| Formula | Space group | Theory | Volume [Å³/atom] |
|---|---|---|---|
| monoclinic NiIrCl5 | C2/c | r2SCAN+U+rVV10 | 21.2 |
| monoclinic Ac5Rh2 | C2/c | r2SCAN meta-GGA | 34.8 |
| tetragonal Rb2UO4 | I4/mmm | HSE06 hybrid DFT | 19.0 |
| rhombohedral Mg3ScAlN4 | R-3m | r2SCAN meta-GGA | 11.7 |